harmonic transition-state theory on optB88-vdW//rev-vdW-DF2 run on CH3C(CH)(CH3)NH2(a) → CH3C(C)(CH3)NH2(a) + H(a) on the Ru(0001) facet (remark: the same calculation in rev-vdW-DF2 missed its lab check on barriers) finished: log10 of the forward rate coefficient in s⁻¹ at 200 °C = 11.0, log10 of the forward rate coefficient in s⁻¹ at 300 °C = 11.4, log10 of the forward rate coefficient in s⁻¹ at 400 °C = 11.7, log10 of the reverse reaction rate per site in s⁻¹ at unit coverages and 300 °C = 6.4
harmonic transition-state theory on r²SCAN+rVV10//rev-vdW-DF2 run on reaction MoCp2* + H* → Mo(Cp)* + CpH* on Mo(111) (remark: the same calculation in rev-vdW-DF2 missed its lab check on barriers; the saddle is only one stage's, and another may be higher; DFT didn't follow the whole path) finished: log10 of the forward reaction rate per site in s⁻¹ at unit coverages and 200 °C = -3.3, log10 of the forward reaction rate per site in s⁻¹ at unit coverages and 300 °C = -0.4, log10 of the forward reaction rate per site in s⁻¹ at unit coverages and 400 °C = 1.5, log10 of the reverse reaction rate per site in s⁻¹ at unit coverages and 300 °C = 1.3